[r2SCAN] Sc4GaGeO (Cmcm): mean net atomic charge of Sc from Bader analysis = 1.49 e, mean net atomic charge of Ga from Bader analysis = -2.22 e, mean net atomic charge of Ge from Bader analysis = -2.23 e, mean net atomic charge of O from Bader analysis = -1.52 e
[r2SCAN] CsDyMo₂O₈ (P2/c, No. 13): mean net atomic charge of Cs from Bader analysis = 0.92 e, mean net atomic charge of Dy from Bader analysis = 2.29 e, mean net atomic charge of Mo from Bader analysis = 2.74 e, mean net atomic charge of O from Bader analysis = -1.09 e
[r2SCAN] Ta3MoS6 (P6322): mean atoms-in-molecules (AIM) basin volume for Ta = 13.2 Å3, mean atoms-in-molecules (AIM) basin volume for Mo = 14.1 Å3, mean atoms-in-molecules (AIM) basin volume for S = 20.6 Å3
[r²SCAN+rVV10] C₆H₁₁NO (C2/c, No. 15): effective hole mass along a direction tilted 8° from the normal to the a–b plane = 5.0 m_e, effective mass of holes at 8° to the a-axis = 8.1 m_e, hole mass along the b-axis = 11 m_e
[r2SCAN] CaRhIrSi₂ (I4̄m2, No. 119): mean net atomic charge of Ca from Bader analysis = 1.41 e, mean net atomic charge of Rh from Bader analysis = -0.94 e, mean net atomic charge of Ir from Bader analysis = -1.71 e, mean net atomic charge of Si from Bader analysis = 0.62 e
[r2SCAN] YAsO (Imm2, No. 44): interband ε2 at 3 eV = 5.9, interband ε2 at 5 eV = 5.1
[r²SCAN+U] AgScCr₂O₇ (C2, No. 5): mean atoms-in-molecules (AIM) basin volume for Ag = 18.7 Å3, mean atoms-in-molecules (AIM) basin volume for Sc = 8.6 Å3, mean atoms-in-molecules (AIM) basin volume for Cr = 7.6 Å3, mean atoms-in-molecules (AIM) basin volume for O = 15.1 Å3
[r2SCAN] Mg₄AuIn (Pmmm, No. 47): principal EFG component Vzz at the In site = 16.5 ×10²¹ V/m², asymmetry parameter of the electric field gradient at In = 0.36, unsigned quadrupole coupling constant (QCC) of In = 307 MHz, frequency of the uppermost In NQR line = 50.7 MHz
[r2SCAN] La₄RhPtAu₂ (P2/m, No. 10): La 5d orbital occupancy per atom = 2.0, band center ε_5d − EF of occupied La states = -2.50 eV, La 4f orbital occupancy per atom = 0.2, band center ε_4f − EF of occupied La states = -2.34 eV, Rh 4d orbital occupancy per atom = 8.4, band center ε_4d − EF of occupied Rh states = -2.50 eV
[r2SCAN] TaVAl2 (I4/mmm) (remark: elastically unstable): density = 7.74 g/cc
[r2SCAN] YNiCu (P6̄m2, No. 187): product of resistivity and electron mean free path along the least favourable axis = 13.9 ×10⁻¹⁶ Ω m²
[r2SCAN] Ba₂Ag₃ZnGa₄ (P4̄m2, No. 115): principal EFG component Vzz at the Ba site = 2.17 ×10²¹ V/m², asymmetry parameter of the electric field gradient at Ba = 0.55, unsigned quadrupole coupling constant (QCC) of Ba = 12.4 MHz, frequency of the uppermost Ba NQR line = 6.49 MHz, principal EFG component Vzz at the Zn site = 0.20 ×10²¹ V/m², asymmetry parameter of the electric field gradient at Zn = 0.00
[r2SCAN] Ta2MoAu (P4/mmm): DOS at the Fermi level = 0.70 per eV per atom
[r2SCAN] LiCoC4O4 (P-43m): formation energy from the elements = -0.8 eV per atom
[r2SCAN] orthorhombic lithium titanyl phosphate: elastic constant C11 = 155 GPa, elastic constant C12 = 66.6 GPa, elastic constant C13 = 67.6 GPa, elastic constant C22 = 306 GPa, elastic constant C23 = 71.9 GPa, elastic constant C33 = 168 GPa
[r²SCAN+rVV10] PtAu₂Bi₆ (P3̄1m, No. 162): volume-normalized absorption cross section of a small nanosphere in water (400–700 nm) = 13 μm²/μm³, volume-normalized absorption cross section of a small nanosphere in water (700–1350 nm) = 2.9 μm²/μm³